Calculated properties

Task: estimate the DFT-HSE06 result for Li2ThF6 (I4/m).
Answer: V/N 14.9 Å³ per atom

Task: estimate the DFT-r2SCAN result for Ba2TaMoO6 (barium tantalum molybdenum oxide) (Cmcm).
Answer: density 7.81 g cm⁻³, decomposition energy ΔE_d (compound minus competing phases) -4 meV per atom and E_coh per atom 6.45 eV per atom